DFT results

Compound, System, Method, Remark, Result
"WSi2 (C11b), (114)[1-10] symmetric tilt GB, Ta on W site", 0.82 nm² per solute atom, RPBE, not checked against measurements, "E_seg at the most stable segregation site, relative to a substitutional site in bulk WSi2 (negative if bound) -0.31 eV"
"substitutional B on Si sites at the WSi2(110)/TaN(0001) interface (tetragonal WSi2, Ta-terminated WC-type TaN)", "on the most strongly compressed Si site, 0.71 nm²/solute, 4:9 matched surface cells, rotated 0.2°, TaN strained by 3.1%/2.3%", DFT (r2SCAN), "not checked against measurements; an idealized interface, with no sites tried inside the TaN", segregation energy from substitutional solution in the WSi2 bulk (negative when the solute is bound) -0.17 eV